DFT results

crystal	space group	functional	result
Ag2BiMg	P4/mmm	r2SCAN meta-GGA	shortest Ag–Ag distance 2.78 angstrom; shortest Mg–Ag bond length 2.91 angstrom; shortest Ag–Bi bond length 3.17 angstrom
PYZr	I4/mmm	r2SCAN meta-GGA	shortest Zr–Zr distance 2.84 angstrom; shortest Zr–P bond length 2.85 angstrom; shortest Y–P bond length 2.94 angstrom
Pd2RhV2	I4/mmm	r2SCAN meta-GGA	shortest V–Rh bond length 2.63 angstrom; shortest V–Pd bond length 2.69 angstrom
AuCu4Pt	Pmmm	r2SCAN meta-GGA	shortest Cu–Cu distance 2.58 angstrom; shortest Pt–Cu bond length 2.60 angstrom; shortest Cu–Au bond length 2.68 angstrom
C17H15BF2N2O2	P-1	r2SCAN+rVV10	shortest C–H bond length 1.08 angstrom; shortest C–N bond length 1.31 angstrom; shortest C–O bond length 1.32 angstrom; shortest C–C distance 1.36 angstrom; shortest B–F bond length 1.38 angstrom
Zr4AlC2S	P-6m2	r2SCAN meta-GGA	shortest Zr–C bond length 2.31 angstrom; shortest Zr–S bond length 2.68 angstrom; shortest Zr–Al bond length 3.05 angstrom
K3Li2AuF9	C2/m	r2SCAN meta-GGA	shortest Li–F bond length 1.82 angstrom; shortest Au–F bond length 1.92 angstrom; shortest K–F bond length 2.69 angstrom
LiPuCo2P2	P-3m1	r2SCAN meta-GGA	shortest Co–P bond length 2.23 angstrom; shortest Li–Co bond length 2.35 angstrom; shortest Pu–P bond length 2.87 angstrom
Ba5BiI5	C2/m	r2SCAN+rVV10	shortest Ba–Bi bond length 3.37 angstrom; shortest Ba–I bond length 3.44 angstrom
NdOs2Si2	I4/mmm	r2SCAN meta-GGA	shortest Os–Si bond length 2.39 angstrom; shortest Nd–Os bond length 3.24 angstrom
UTiF7	P21	r2SCAN+U	shortest Ti–F bond length 1.91 angstrom; shortest U–F bond length 2.21 angstrom
Ba2Pd3Al9	C2/c	r2SCAN meta-GGA	shortest Pd–Al bond length 2.64 angstrom; shortest Al–Al distance 2.68 angstrom; shortest Ba–Al bond length 3.18 angstrom
BiCsS4Si	P21/c	r2SCAN+rVV10	shortest Si–S bond length 2.11 angstrom; shortest Bi–S bond length 2.76 angstrom; shortest Cs–S bond length 3.44 angstrom
SrPdBr4	I-4m2	r2SCAN+rVV10	shortest Pd–Br bond length 2.45 angstrom; shortest Sr–Br bond length 3.16 angstrom
NiRbTe3U	P21/m	r2SCAN+rVV10	shortest Ni–Te bond length 2.52 angstrom; shortest U–Te bond length 3.03 angstrom; shortest Rb–Te bond length 3.63 angstrom
Se6TeTi3	P-3m1	r2SCAN+rVV10	shortest Ti–Se bond length 2.54 angstrom; shortest Te–Te distance 3.49 angstrom
CrO3	Amm2	r2SCAN+rVV10	shortest Cr–O bond length 1.57 angstrom
MnPdTe4	P2/m	r2SCAN+rVV10	shortest Pd–Te bond length 2.70 angstrom; shortest Mn–Te bond length 2.72 angstrom
F6NaRu	R-3	r2SCAN meta-GGA	shortest Ru–F bond length 1.87 angstrom; shortest Na–F bond length 2.28 angstrom
NiZn3	Pm-3m	r2SCAN meta-GGA	shortest Ni–Zn bond length 2.61 angstrom
Bi3SiZr5	P63/mcm	r2SCAN meta-GGA	shortest Zr–Si bond length 2.69 angstrom; shortest Zr–Zr distance 2.96 angstrom; shortest Zr–Bi bond length 3.06 angstrom
CaHfRb2Te4	P2/m	r2SCAN+rVV10	shortest Hf–Te bond length 2.89 angstrom; shortest Ca–Te bond length 3.13 angstrom; shortest Rb–Te bond length 3.51 angstrom
CdF8Pb2Sr	Pmmm	r2SCAN meta-GGA	shortest Cd–F bond length 2.34 angstrom; shortest Sr–F bond length 2.48 angstrom; shortest Pb–F bond length 2.51 angstrom
AtCuFeO6	P42nm	r2SCAN+U	shortest Fe–O bond length 1.98 angstrom; shortest Cu–O bond length 1.99 angstrom; shortest At–O bond length 2.06 angstrom